Calculated properties

We ran HSE06 on r²SCAN geometries on a Ga atom (bonded to 4 O; 2.81 Å from the defect) at an O vacancy holding one H (charge -1; as H on metal; the missing O was bonded to 2 In, 1 Ga and 1 Zn; nearest metals In at 1.6 Å, In at 2.0 Å, Zn at 2.2 Å, Ga at 3.3 Å and Ga at 3.4 Å) in amorphous InGaZnO$_{4}$ (remark: such values missed their lab check; a learned potential made the glass; metals trap two of the electrons, and in HSE06 such forms are almost never as stable as charge +1) and found that its quadrupole coupling C_Q of ⁷¹Ga is 25.0 MHz.